DFT results

According to DFT (r2SCAN+U), monoclinic Li<sub>4</sub>Ni<sub>3</sub>Fe(PO<sub>4</sub>)<sub>4</sub> in Pm, no. 6 (start: r²SCAN+U) has a band gap of the r2SCAN+U run from which G0W0 starts of 2.24 eV.